First-principles data

Within r2SCAN+rVV10, the band of the Si-O stretch of OH bonded to Si (mixed with the bend of OH bonded to Si; the lower in wavenumber of 2 such; 2 modes per cell) at the reacting site after the step O-H* + SiMe3(OEt) → O-SiMe2(OEt)* + CH4 on (101) surface of α-cristobalite SiO2 with 4.9 Q³ silanols/nm² (lateral cell size 1.6 nm²) (remark: such values missed their lab check in r2SCAN+rVV10; the product may have lower forms) is found to have an intensity-weighted harmonic frequency ΣI_iω_i/ΣI_i of 927 1/cm and a harmonic vibrational frequency upon H-to-D isotopic substitution of 903 1/cm.